DFT results

According to PBEsol+DMFT, the (110) surface of MnCu2In (Fm-3m) (6.5 Å film) has a largest long-lived d-shell local moment in the paramagnetic state of 3.825 μB and a largest instantaneous d-shell magnetic moment of 3.903 μB.